- Pd3PtS4 (P42/m): r²SCAN 16 component of the elastic stiffness tensor in Voigt notation -15.5 GPa
- Sc5MgCo4 (P4/mmm): r²SCAN 11 component of the elastic stiffness tensor in Voigt notation 171 GPa, 12 component of the elastic stiffness tensor in Voigt notation 37.8 GPa, 13 component of the elastic stiffness tensor in Voigt notation 45.1 GPa, 33 component of the elastic stiffness tensor in Voigt notation 121 GPa, 44 component of the elastic stiffness tensor in Voigt notation 55.3 GPa, 66 component of the elastic stiffness tensor in Voigt notation 47.0 GPa
- CoNi2 (Pnma): r²SCAN 44 component of the elastic stiffness tensor in Voigt notation 160 GPa, 55 component of the elastic stiffness tensor in Voigt notation 72.1 GPa, 66 component of the elastic stiffness tensor in Voigt notation 161 GPa
- LiSc3Cl8 (R-3m): r²SCAN+rVV10 11 component of the elastic stiffness tensor in Voigt notation 62.6 GPa, 12 component of the elastic stiffness tensor in Voigt notation 17.7 GPa, 13 component of the elastic stiffness tensor in Voigt notation 9.1 GPa, 33 component of the elastic stiffness tensor in Voigt notation 27.6 GPa, 44 component of the elastic stiffness tensor in Voigt notation 6.4 GPa, 14 component of the elastic stiffness tensor in Voigt notation 1.0 GPa
- PbTe2 (Pnnm): r²SCAN+rVV10 (remark: elastically unstable) 44 component of the elastic stiffness tensor in Voigt notation -2.6 GPa, 55 component of the elastic stiffness tensor in Voigt notation 2.0 GPa, 66 component of the elastic stiffness tensor in Voigt notation 9.2 GPa
- ZnZrNb2O8 (P2): r²SCAN 44 component of the elastic stiffness tensor in Voigt notation 55.8 GPa, 55 component of the elastic stiffness tensor in Voigt notation 85.8 GPa, 66 component of the elastic stiffness tensor in Voigt notation 29.4 GPa, 15 component of the elastic stiffness tensor in Voigt notation -1.4 GPa, 25 component of the elastic stiffness tensor in Voigt notation -17.1 GPa, 35 component of the elastic stiffness tensor in Voigt notation 8.8 GPa
- C6H8O4Zn (P-1): r²SCAN+rVV10 24 component of the elastic stiffness tensor in Voigt notation -4.2 GPa, 25 component of the elastic stiffness tensor in Voigt notation -1.8 GPa, 26 component of the elastic stiffness tensor in Voigt notation 7.0 GPa, 34 component of the elastic stiffness tensor in Voigt notation -3.6 GPa, 35 component of the elastic stiffness tensor in Voigt notation -2.5 GPa, 36 component of the elastic stiffness tensor in Voigt notation 3.0 GPa
- double perovskite Pr2MgIrO6: r²SCAN 44 component of the elastic stiffness tensor in Voigt notation 86.0 GPa, 55 component of the elastic stiffness tensor in Voigt notation 56.5 GPa, 66 component of the elastic stiffness tensor in Voigt notation 89.5 GPa, 15 component of the elastic stiffness tensor in Voigt notation -9.5 GPa, 25 component of the elastic stiffness tensor in Voigt notation -7.1 GPa, 35 component of the elastic stiffness tensor in Voigt notation 13.2 GPa
- La8Co3Pt (P1): r²SCAN 45 component of the elastic stiffness tensor in Voigt notation -0.9 GPa, 46 component of the elastic stiffness tensor in Voigt notation -1.1 GPa, 56 component of the elastic stiffness tensor in Voigt notation -2.0 GPa
- HoMnGe (Pnma): r²SCAN 11 component of the elastic stiffness tensor in Voigt notation 169 GPa, 12 component of the elastic stiffness tensor in Voigt notation 54.2 GPa, 13 component of the elastic stiffness tensor in Voigt notation 44.7 GPa, 22 component of the elastic stiffness tensor in Voigt notation 160 GPa, 23 component of the elastic stiffness tensor in Voigt notation 61.9 GPa, 33 component of the elastic stiffness tensor in Voigt notation 119 GPa
- beta-Cu2P2O7: r²SCAN 46 component of the elastic stiffness tensor in Voigt notation 25.6 GPa
- Y4NiCu3 (Pm): r²SCAN 46 component of the elastic stiffness tensor in Voigt notation 1.5 GPa
- Fe4IrAl5 (Pmmm): r²SCAN 44 component of the elastic stiffness tensor in Voigt notation 123 GPa, 55 component of the elastic stiffness tensor in Voigt notation 110 GPa, 66 component of the elastic stiffness tensor in Voigt notation 153 GPa
- Y2MgPd4Ge3 (P-4m2): r²SCAN 11 component of the elastic stiffness tensor in Voigt notation 154 GPa, 12 component of the elastic stiffness tensor in Voigt notation 78.8 GPa, 13 component of the elastic stiffness tensor in Voigt notation 107 GPa, 33 component of the elastic stiffness tensor in Voigt notation 144 GPa, 44 component of the elastic stiffness tensor in Voigt notation 34.9 GPa, 66 component of the elastic stiffness tensor in Voigt notation 33.9 GPa
- Er8CoGa3 (P63mc): r²SCAN 11 component of the elastic stiffness tensor in Voigt notation 111 GPa, 12 component of the elastic stiffness tensor in Voigt notation 52.1 GPa, 13 component of the elastic stiffness tensor in Voigt notation 43.6 GPa, 33 component of the elastic stiffness tensor in Voigt notation 80.8 GPa, 44 component of the elastic stiffness tensor in Voigt notation 48.9 GPa
- TiMo5 (Cmmm): r²SCAN 11 component of the elastic stiffness tensor in Voigt notation 365 GPa, 12 component of the elastic stiffness tensor in Voigt notation 210 GPa, 13 component of the elastic stiffness tensor in Voigt notation 149 GPa, 22 component of the elastic stiffness tensor in Voigt notation 368 GPa, 23 component of the elastic stiffness tensor in Voigt notation 151 GPa, 33 component of the elastic stiffness tensor in Voigt notation 434 GPa